Simulation summary

Task: estimate the DFT-r2SCAN result for the (013) facet of Y2RuIr (Pmma).
Answer: surface energy γ 1.4 J m-2

Task: estimate the DFT-r2SCAN result for the (10-12) facet of CaCuSb (P63/mmc).
Answer: surface energy γ 0.8 J m-2